Computed values

## CsAlS2 (space group C2/c), +1.6% uniaxial strain along [010]
rev-vdW-DF2 results
volume: 31.0 A^3/atom

## Co2HfSi2 (space group I4/mmm, #139), biaxial ε∥ = +2%, (110) plane
DFT (r2SCAN) results
volume: 13.5 A^3/atom

## Au3InSb2 (space group I4/mmm, #139)
DFT-PBEsol results
volume: 22.5 A^3/atom

## Sn2GaO (space group R3m)
MACE-MPA-0 (machine-learned potential) results
volume: 21.4 A^3/atom